Calculated properties

Pt-Pd-In compound PtPd$_{12}$In$_3$ [P4/mmm, #123], cadmium-for-indium substitution (site 1 of 2), 1 in 6
functional: DFT (r2SCAN)
substitution energy E$_{sub}$: 0.79 eV